Computed values

Q: What does PBE0-D3(BJ)//ωB97X-D3(BJ) give for the gas-phase ion-pair process e⁻ + ZrO(OH)₂ → ZrO(OH)⁺ + OH⁻ + e⁻ (remark: not checked against measurements)?
A: The 0 K thermochemical threshold energy is 10.21 eV.

Q: What does r2SCAN give for a Ti atom (bonded to 6 N at 2.07 to 2.16 Å; 2.3 Å into the electrode from the electrode's outer plane) in a stack of metal-insulator-metal stack (amorphous HfO₂, TiN(111) electrodes, O excess of 5.2 atoms/nm²) (remark: one small model of the interface; the stack has a lower, rebuilt form)?
A: The Bader charge on Ti in the ground state is 1.81 e.

Q: What does rev-vdW-DF2 give for the reaction Ir(CH2CHCHCH2)(Cp)* + O* → Ir(cyclo[CCHCHCHCH])(CH2CHCHCH2)* + OH* on Ir(111) (remark: this method missed its lab check; a lower path, on which other bonds change too, may exist)?
A: The activation barrier from reactants adsorbed at infinite separation is 0.75 eV.

Q: What does HSE06 on r²SCAN+rVV10 geometries give for Ruddlesden-Popper Sr3Ti2O7 with 2 La for Sr and 2 Al for Ti in 2 formula units (lowest arrangement found, stress-free, space group Cmcm) (remark: not checked against measurements)?
A: The calculated bandgap energy is 4.61 eV.

Task: estimate the HSE06 on r²SCAN geometries result for Mg solute atom at an Zn lattice site, coherent TB on (111), in cubic ZnTe (zinc telluride) [F-43m, cubic] (rotational twin, charge state 0) (remark: not checked against measurements).
Answer: segregation energy at the site closest to the fault plane (negative = bound) -0.011 eV

Q: What does PBEsol + Boltzmann transport with a constant mean free path give for TiNiGe [Pnma] (r2SCAN structure, axes b < a < c) (remark: not checked against measurements)?
A: The transverse orbital magnetoresistance Δρ/ρ at Bλ = 100 T nm (averaged over three axes) is 3.2 %, the transverse orbital magnetoresistance Δρ/ρ at Bλ = 1000 T nm (averaged over three axes) is 110 %, the orbital Δρ/ρ (B ∥ I, three-axis average, Bℓ = 100 T nm) is 0.81 % and the orbital Δρ/ρ (B ∥ I, three-axis average, Bℓ = 1000 T nm) is 13 %.

Task: estimate the one-shot HSE06 on r²SCAN+rVV10 orbitals and geometries result for a free-standing (001) film of 4 cation layers cut from polar orthorhombic (Pca21) HfO2 (polar axis c, with 1 × (OH⁻ added on the positive face and H⁺ added on the negative face) per 26 Å² cell) (remark: not checked against measurements; sensitive to the arrangement of H; the k-mesh can miss a band edge).
Answer: ionization energy at the positive polar face 7.16 eV, IP (P⁻ surface) 7.18 eV, electron affinity (EA) on the face with positive polarisation charge 2.07 eV, E_ea (negatively polarised face) 2.09 eV and calculated bandgap energy (counting any surface states) 5.09 eV

Q: What does B2GP-PLYP-D3(BJ)//ωB97X-D3(BJ) give for the gas-phase dissociative ionization e⁻ + Ca(OH)2 → Ca(OH)⁺ + OH + 2 e⁻ (remark: not checked against measurements)?
A: The 0 K thermochemical threshold energy is 10.10 eV.

Task: estimate the rev-vdW-DF2 result for bond scission in CO₂* yielding CO* + O* on hexagonal MoSi₂(10-11) terminated by Si atoms.
Answer: C-O separation at the saddle point for the dissociating bond 2.58 Å, modulus of the imaginary harmonic frequency of the transition structure on a rigid slab 18 cm-1, transition-state net Bader charge of the adsorbate -1.81 e and ZPE correction to the forward barrier -0.07 eV

Task: estimate the r²SCAN+rVV10 result for Moᵢ in cubic indium phosphide [F-43m, cubic].
Answer: shortest Mo–P separation, defect charge +3 2.45 Å, shortest Mo–P separation, defect charge +2 2.49 Å and shortest Mo–P separation, defect charge +1 2.57 Å

Task: estimate the PBEsol ΔSCF on r²SCAN+rVV10 geometries result for a Ru atom (bonded to 7 C, and to 3 Ru of the surface) of intact adsorbed tricarbonyl(2,3-dimethylbutadiene)ruthenium on Ru(0001), with a quarter layer of O in hcp hollows (2×2) (coverage 0.99 per nm²) (remark: its lab check passed, but had no case like this; at best metastable, as a reacted form is lower; less sure for a transition metal in a compound).
Answer: Fermi-referenced Ru 3d5/2 XPS binding energy calibrated to a single measured peak 280.62 eV and binding energy offset of the ruthenium 3d5/2 photoemission peak from the substrate's own peak 0.63 eV

Task: estimate the LAK + Boltzmann transport with a constant relaxation time result for La3Te4 [I-43d] (r2SCAN structure) (remark: the same calculation in r2SCAN missed its lab check on Hall coefficients for a constant mean free path; without dispersion, so weakly bound layers or chains may lie too far apart).
Answer: weak-field ordinary Hall coefficient at 295 K -15.9 ×10⁻¹⁰ m³/C

Task: estimate the ωB97M-V//r²SCAN+rVV10 result for the reaction O-H* + MoO2Cl2 → O-MoO2Cl* + HCl (first ligand exchange) on hydroxylated hexagonal La₂O₃(0001) surface with 10.0 OH/nm² (surface cell area 1.20 nm²) (remark: not checked against measurements; a more strongly bound state lies off this path; other bonds change too).
Answer: adsorption energy prior to reaction, negative for binding -2.80 eV

Task: estimate the HSE06 + Boltzmann transport with a constant mean free path result for hexagonal HfIr₃B₄ [P6₃/m, hexagonal] (r2SCAN-relaxed structure) (remark: not checked against measurements).
Answer: transverse orbital magnetoresistance Δρ/ρ at Bλ = 100 T nm (averaged over three axes) 0.85 %, transverse orbital magnetoresistance Δρ/ρ at Bλ = 1000 T nm (averaged over three axes) 31 %, orbital Δρ/ρ (B ∥ I, three-axis average, Bℓ = 100 T nm) 0.49 % and orbital Δρ/ρ (B ∥ I, three-axis average, Bℓ = 1000 T nm) 18 %

Task: estimate the RPBE//rev-vdW-DF2 result for the elementary step TaHF₄(ads) + H(ads) → TaF₄(ads) + H₂(ads) on the Al-terminated (110) surface of Al₃Ta.
Answer: activation barrier from reactants adsorbed at infinite separation 0.62 eV

Task: estimate the rev-vdW-DF2 result for CNH2 adsorbed on Cu(111) (remark: this method missed its lab check).
Answer: ΔE_f (vs. CH₄(g), NH₃(g), H₂(g)) 2.37 eV